r²SCAN with HSE06 band edges gives the La_Sn defect in La2SnS5 (space group Pbam, #55) (growth conditions giving the lowest defect formation energy) (remark: further charges may be stable) a formation energy with Fermi level at valence band top (charge +1) of 1.91 eV, a formation energy with Fermi level at valence band top (charge 0) of 0.98 eV and a formation energy with Fermi level at valence band top (charge -1) of 1.25 eV.
HSE06 gives the N_O defect in Ti3GeO8 (space group C222, #21) (Wyckoff site 4g, x = 0, y = 0.2, z = 0) (remark: further charges may be stable) a transition level above valence band (+3/+2) of 1.13 eV, a transition level below conduction band (+3/+2) of 2.83 eV, a transition level above valence band (+2/-1) of 1.91 eV and a transition level below conduction band (+2/-1) of 2.05 eV.
r2SCAN predicts that perovskite strontium tantalum oxynitride (100) (outermost layer O, subsurface SrTaN, from the bulk band edges) has an electron affinity of 3.6 eV.
r2SCAN gives CdPd3O4 (100) (space group Pm-3n, #223) (outermost layer half a plane of CdPd2, subsurface PdO4) an outer atoms move out from slab middle (Cd) of -0.26 Å and an outer atoms move out from slab middle (Pd) of -0.73 Å.
r²SCAN with HSE06 band edges predicts that the Tb_Ca defect in scheelite-type calcium molybdate (remark: further charges may be stable) has a unpaired electrons outside 4f shells (charge +1) of 0.00 and a unpaired electrons outside 4f shells (charge 0) of 1.
r2SCAN gives BaCuScS3 (130) (space group Cmcm, #63) (outermost layer Cu, subsurface Ba, from the bulk band edges) an electron affinity of 2.8 eV.
r²SCAN with HSE06 band edges predicts that the Pr_Sr defect in alpha-strontium aluminate (site 2a: 0.2 0 0.03) (remark: further charges may be stable) has an emission width at 300 K (hole capture at charge 0) of 0.65 eV.
r2SCAN predicts that CaAu3Ga (111) (space group Pa-3, #205) (outermost layer 3 Au, subsurface 3 Ca) has a tensile surface stress averaged over directions of 0.5 N/m.